| formula | system | theory | remark | electron capture cross-section σn at 300 K via direct multiphonon emission, defect charge q = -1 before capture [cm²] |
|---|---|---|---|---|
| cubic CaF2 | La_Ca defect, net spin moment: 0 μB for charge -1, 1 μB for charge -2 | DD-r²SCAN + one-dimensional multiphonon theory with HSE06 coupling | such values missed their lab check badly, and real capture can be far faster | 8.4e-21 |